Computed values

## ordered In₀.₂₅Ga₀.₇₅Se (Cm), freestanding sheet, 2-layer stack
PBE+D3 results
hole effective mass (harmonic mean over directions): 1.839 m_e